Calculated properties

Calculations on 2H-LiNbS2 in P63/mmc, no. 194 (uniaxial strain ∥ [11-20]: -1.2%) with hybrid DFT (HSE06) yield a calculated smallest direct gap of 2.155 eV.

With DFT (PBE), we obtain for orthorhombic HfNiGe2 in Pmc21, no. 26 (biaxially strained by +0.5% in the (001) plane) a density of states within about 0.2 eV of the Fermi level of 0.557 states/eV per atom, an energy relative to the unstrained cell of 0.441 meV/atom and a mean in-plane stress, positive in tension of 0.799 GPa.

Calculations on trigonal BaSr2Ti3O9 in P-3m1, no. 164 with DFT (r2SCAN) yield a hole mass (harmonic mean over directions) of 1.172 m_e.

With r2SCAN+D3(BJ), we obtain for trigonal Y2Bi2AsCl in P3m1, no. 156 a volume of 29.8 Å³/atom.